Simulation summary

intermediate in the gas-phase exchange of ligands between NbF5 and Ga(CH3)3 to give Nb(CH3)F4 and Ga(CH3)2F, S = 0, new bonds formed and old bonds not yet broken by ωB97X-D3(BJ) → r_Ga–F (bond formed during the reaction) 2.00 Å, Ga-F MBO (bond formed on reaction) 0.35
the gas-phase ligand exchange GaHF2 + AlH3 → GaH2F + AlH2F by ωB97X-D3(BJ) → length of the reacting Ga–F bond in the first reactant 1.74 Å, Mayer bond order of the reacting Ga-F bond in the first reactant 1.01, Ga partial charge in the first reactant (Hirshfeld scheme) 0.68 e, Al–H bond length (reacting bond, second reactant) 1.59 Å, BO_Mayer(Al–H) of the reacting bond in reactant 2 0.95, Hirshfeld charge of the aluminum atom in the second reactant 0.49 e